Calculations on Mg migration by the interstitial mechanism in zinc-blende ZnS [F-43m] (path: the lowest for long-range travel, charge +2) with HSE06 (remark: a rival form or path lies close; not checked against measurements) yield a migration volume (positive if pressure raises the barrier) of 2.6 Å^3, a ∂Em/∂ε_biax in the (001) plane, tensile strain positive of -10 meV/%, a minimum strain derivative of the migration barrier over orientations, uniaxial stress along [110] (tensile strain positive) of -22 meV/% and a maximum strain derivative of the migration barrier over orientations, uniaxial stress along [110] (tensile strain positive) of 12 meV/%. Calculations on TaF₄I + HI → TaF₃I₂ + HF (gas-phase protonolysis) with transition-state theory with Eckart tunneling on PBE0-D3(BJ)//ωB97X-D3(BJ) (remark: the same calculation in ωB97M-V missed its lab check on rates) yield a log10 rate constant (cm3 molecule-1 s-1, 100 °C, high-P limit) of -18.2, a log10 rate constant (cm3 molecule-1 s-1, 200 °C, high-P limit) of -17.3, a log10 rate constant (cm3 molecule-1 s-1, 300 °C, high-P limit) of -16.6 and a log10 rate constant (cm3 molecule-1 s-1, 400 °C, high-P limit) of -16.1.